Computed values

At the PBE+D3(BJ) level, monoclinic Ag₅CuIn₂ (Pm, No. 6) shows a formation energy of -0.01 eV/atom.
According to rSCAN, SrBi3 (Pm-3m) (remark: doubtful: it includes the strain energy of another functional's geometry) has a formation energy of -0.45 eV/atom.
According to MACE-MPA-0 (machine-learned potential), tetragonal SrRuO₃ (I4/mcm, No. 140) (+2% biaxial strain in the (001) plane, other dimensions held) has an energy relative to the unstrained cell of 10.12 meV/atom and a mean in-plane stress, positive in tension of 6.179 GPa.
At the MACE-MPA-0 (machine-learned potential) level, orthorhombic ReB₄ (Immm, No. 71) (+1.5% biaxial strain in the (010) plane) shows a volume of 8.6 Å³/atom.
According to GW (G0W0 from PBEsol), cubic AlGa₃P₄ (P4̄3m, No. 215) (+2.4% biaxial strain in the (001) plane) has a theoretical band gap of 1.66 eV.
At the LDA level, tetragonal Si₃Sn (P4̄m2, No. 115) (-1.6% biaxial strain in the (001) plane) (remark: without LO-TO splitting) shows a highest zone-center phonon frequency of 472 cm-1.
According to PBEsol, rhombohedral CoNiTi₂O₆ (R3, No. 146) (+3.6% uniaxial strain along [0001], other dimensions held) (remark: not the ground state) has a net magnetic moment of 0.50 μB/atom.
According to PBEsol, monoclinic InAl₇N₈ (Cm, No. 8) (on the lattice of GaAl7N8) has a hole mass (harmonic mean over directions) of 1.001 m_e.
At the r2SCAN level, Si3GeSn2 (Imm2) (+1.6% uniaxial strain along [001], other dimensions held) shows a mean distance to the nearest neighbour of 2.494 Å, a shortest distance from Ge to its first shell of neighbours of 2.457 Å and a longest distance from Ge to its first shell of neighbours of 2.621 Å.
According to r2SCAN, Al3O4 (Imma) has a density of states within about 0.4 eV of the Fermi level of 0.170 states/eV per atom.
According to PET-OMat-S (machine-learned potential), monoclinic PbGeSi₄N₈ (Pm, No. 6) has a formation energy of -0.51 eV/atom.
According to GLLB-SC, trigonal Cd₆S₅Se (P3m1, No. 156) (+0.8% biaxial strain in the (10-10) plane) has a hole mass (harmonic mean over directions) of 0.475 m_e.